formula & space group & system & method & remark & result \\
\hline
La$_{8}$As$_{4}$Sb$_{3}$P & I4/mmm & uniaxial strain ∥ [001]: +4.5% & PET-OMat-S+D3(BJ) (machine-learned potential) & - & strain energy per atom 24.25 meV atom⁻¹; applied uniaxial stress (σ > 0 for tension) 5.273 GPa \\
C$_{4}$H$_{8}$N$_{10}$O$_{8}$ & P-1 & -3% (001) biaxial strain & rVV10 & doubtful & direction-averaged hole mass m$_{h}$ (harmonic mean) 5.103 m₀ \\
KLiNb2S6 & R3 & - & GGA-PBEsol & - & volumetric mass density 2.813 g cm⁻³; avg. NN distance r$_{NN}$ 2.434 angstrom; unit cell dimension a 6.118 angstrom; length of lattice vector c 23.17 angstrom; average distance from the S site to the atoms in its nearest-neighbour shell 2.471 angstrom \\
CuGa$_{3}$As$_{2}$Se$_{2}$ & P-4m2 & - & HSE & - & CBM effective mass 0.08 m₀ \\